Calculated properties

Task: estimate the r2SCAN result for Cu₂ZnGeS₃Te (Cm, #8).
Answer: hole effective mass (harmonic mean over directions) 0.298 m_e

Task: estimate the r2SCAN+rVV10 result for NaHSe (Amm2, #38).
Answer: hole effective mass (harmonic mean over directions) 0.727 m_e